Simulation summary

DFT-r2SCAN gives Na<sub>4</sub>FeBi<sub>4</sub>As (I4/mmm, tetragonal) a magnetization M of 0.00 Bohr magnetons per atom.

r²SCAN+rVV10 gives Ag2Be3Te4 (P-4m2) a magnetization M of 0.00 Bohr magnetons per atom.

DFT-r2SCAN predicts that Cs<sub>2</sub>TaSbO<sub>6</sub> (Imma, orthorhombic) has a magnetization M of 0.00 Bohr magnetons per atom.

DFT-r2SCAN predicts that LuBiGeWO8 (I-4) has a magnetization M of 0.00 Bohr magnetons per atom.

r²SCANh gives Sr<sub>5</sub>Ta<sub>4</sub>O<sub>15</sub> (P-3c1, trigonal) a magnetization M of 0.00 Bohr magnetons per atom.

DFT-r2SCAN gives YPt<sub>2</sub>Be<sub>2</sub> (Fddd, orthorhombic) a magnetization M of 0.00 Bohr magnetons per atom.

DFT-r2SCAN gives Ba<sub>2</sub>La<sub>2</sub>Cu<sub>2</sub>HgSiO<sub>10</sub> (Fmm2, orthorhombic) a magnetization M of 0.00 Bohr magnetons per atom.

r²SCAN+rVV10 predicts that Ra4AcSbPo4 (I4/m) has a magnetization M of 0.00 Bohr magnetons per atom.

DFT-PBE gives AgLaMn<sub>2</sub>O<sub>6</sub> (Imma, orthorhombic) a magnetization M of 0.00 Bohr magnetons per atom.

r²SCAN+U+rVV10 predicts that MoCl<sub>2</sub> (molybdenum(II) chloride) (C2/m, monoclinic) has a magnetization M of 1.33 Bohr magnetons per atom.

r²SCAN+U gives Fe<sub>7</sub>O<sub>10</sub> (Cm, monoclinic) a magnetization M of 0.00 Bohr magnetons per atom.

DFT-r2SCAN gives MnCuP (Pnma, orthorhombic) a magnetization M of 0.00 Bohr magnetons per atom.

r²SCAN+rVV10 predicts that PbAu2S2 (C2/c) has a magnetization M of 0.00 Bohr magnetons per atom.

HSE06+D3 gives TlLuO<sub>2</sub> (P-3m1, trigonal) a magnetization M of 0.00 Bohr magnetons per atom.

r²SCAN+U+rVV10 gives VTcBr<sub>2</sub>Cl<sub>4</sub> (C2, monoclinic) a magnetization M of 0.00 Bohr magnetons per atom.

r²SCAN+rVV10 predicts that GeF<sub>2</sub> (germanium difluoride) (P3<sub>1</sub>21, trigonal) has a magnetization M of 0.00 Bohr magnetons per atom.

DFT-HSE06 predicts that LaTiO2N (Imma) has a magnetization M of 0.00 Bohr magnetons per atom.

r²SCAN+U+rVV10 gives Tl2VBr5 (Cmcm) a magnetization M of 0.00 Bohr magnetons per atom.

r²SCAN+U predicts that Mn<sub>4</sub>NF<sub>5</sub> (P1, triclinic) has a magnetization M of 0.00 Bohr magnetons per atom.

DFT-PBE gives TaAs (tantalum arsenide) (I4<sub>1</sub>md, tetragonal) a magnetization M of 0.00 Bohr magnetons per atom.

DFT-PBE predicts that MnV2O5 (Cmcm) has a magnetization M of 0.00 Bohr magnetons per atom.

r²SCAN+rVV10 predicts that Sb2TeI (R-3m) has a magnetization M of 0.00 Bohr magnetons per atom.

DFT-r2SCAN gives Zn<sub>3</sub>MnTe<sub>4</sub> (R3m, rhombohedral) a magnetization M of 0.00 Bohr magnetons per atom.

DFT-r2SCAN gives Mg<sub>3</sub>Ni<sub>7</sub>B<sub>2</sub> (R-3m, rhombohedral) a magnetization M of 0.00 Bohr magnetons per atom.

r²SCAN+rVV10 gives PbBrCl (lead chlorobromide) (Pnma, orthorhombic) a magnetization M of 0.00 Bohr magnetons per atom.

DFT-r2SCAN gives Th<sub>2</sub>Ni<sub>2</sub>In (Cmmm, orthorhombic) a magnetization M of 0.00 Bohr magnetons per atom.

r²SCAN+U predicts that ZnAlCrO<sub>4</sub> (P-4m2, tetragonal) has a magnetization M of 0.00 Bohr magnetons per atom.

DFT-r2SCAN predicts that B2 indium(III) nitride has a magnetization M of 0.07 Bohr magnetons per atom.

r²SCAN+rVV10 predicts that Sr<sub>2</sub>(HSO<sub>4</sub>)<sub>2</sub>(SO<sub>4</sub>) (P-1, triclinic) has a magnetization M of 0.00 Bohr magnetons per atom.

DFT-PBE gives Cs<sub>2</sub>FeF<sub>6</sub> (I4/mmm, tetragonal) a magnetization M of 0.22 Bohr magnetons per atom.

r²SCAN+rVV10 gives RbNa<sub>2</sub>BO<sub>3</sub> (Pmmn, orthorhombic) a magnetization M of 0.00 Bohr magnetons per atom.

DFT-PBE gives GaAl<sub>3</sub>O<sub>6</sub> (P2, monoclinic) a magnetization M of 0.00 Bohr magnetons per atom.